Simulation summary

MACE-MPA-0 (machine-learned potential) run on ordered LiMgAs0.25P0.75 (P-43m) finished: B_0 = 59 GPa
PET-MAD-S 1.6 (machine-learned potential) run on Pt10AuAlAsP (Pmm2) finished: B_0 = 195 GPa
DFT (PBEsol) run on zinc-blende MgO finished: B_0 = 120 GPa; vs experimental value: MgO (periclase, Fm-3m): bulk modulus 160 GPa (isothermal)
PBE+D3(BJ) run on MgCdHgZnTe4 (I-4) finished: B_0 = 39 GPa
DFT-LDA run on Mn (Fm-3m) finished: B_0 = 347 GPa; vs experimental value: Mn (α, I-43m): bulk modulus 120 GPa
PET-OMAD-S (machine-learned potential) run on ordered Na0.5Li1.5CrO4 (C2/m) finished: B_0 = 49 GPa
SevenNet-0 (machine-learned potential) run on Rh2CdPb2Ge (Fmm2) finished: B_0 = 79 GPa
vdW-DF2 run on Li4PH (I41/a) finished: B_0 = 29 GPa
MACE-MPA-0+D3(BJ) (machine-learned potential) run on Hf4ZrTi3S16 (P-3m1) finished: B_0 = 40 GPa
PET-OMat-S (machine-learned potential) run on InGaNSb (P3m1) finished: B_0 = 63 GPa
DFT (PBE) run on Cd6S4TeSe (C222) finished: B_0 = 48 GPa
DFT (PBE) run on Ti3Pt3Ge2Si (I-4m2) finished: B_0 = 156 GPa
GFN1-xTB (tight binding) run on HfGeSi4N8 (Pm) finished: B_0 = 155 GPa
PET-MAD-S 1.6 (machine-learned potential) run on Ta3Nb3CN2 (P3) finished: B_0 = 227 GPa
MACE-MPA-0 (machine-learned potential) run on ordered Al2Hf0.5Zr0.5O5 (Amm2) finished: B_0 = 160 GPa
DFT-LDA run on ordered In0.5Ga0.5Se (R3m) finished: B_0 = 34 GPa